When the reaction Al-N + H2O → Al-OH + H-N of one molecule with one Al-N bond in non-crystalline Al₃O₃N (at one 1.89 Å bond picked as typical, with the attacked Al bonded to 2 O and 2 N, and the leaving N to 4 Al at angles of 95°, 105° and 127° to the bond, in the product) is calculated with r²SCAN+rVV10 (remark: a learned potential made the glass; other bonds change too; the molecule falls apart with no barrier; the attacked bond doesn't fully break), the separation between the Al under attack and the departing N is 1.95 Å, the distance between the attacked Al and the O of the molecule is 1.96 Å, the separation of the migrating hydrogen from the molecule-derived oxygen is 1.91 Å and the separation between the departing nitrogen and the hydrogen being transferred is 1.02 Å.
We ran r²SCAN+rVV10 on the reaction Al-N + H2O → Al-OH + H-N of one molecule with one Al-N bond in non-crystalline AlN (at one 2.04 Å bond picked for a low transition state, with the attacked Al bonded to 4 N, and the leaving N to 4 Al at angles of 87°, 114° and 116° to the bond, in the product) (remark: a learned potential made the glass; other bonds change too) and found that its separation between the Al under attack and the departing N is 2.97 Å, its distance between the attacked Al and the O of the molecule is 1.81 Å, its separation of the migrating hydrogen from the molecule-derived oxygen is 2.24 Å and its separation between the departing nitrogen and the hydrogen being transferred is 1.02 Å.